Simulation summary

We ran HISS on Ge substituting for In, with H added, near the a-HfO₂/a-In₃GaZn₂O₈ interface (3.3 Å into the amorphous In3GaZn2O8 from interface 1) (remark: one site in one model; shallow levels aren't counted; its depth differs with its charge) and found that its stable charge with the Fermi level at the VBM of amorphous In3GaZn2O8 is 2 e and its stable charge with the Fermi level at the CBM of amorphous In3GaZn2O8 is 0.00 e.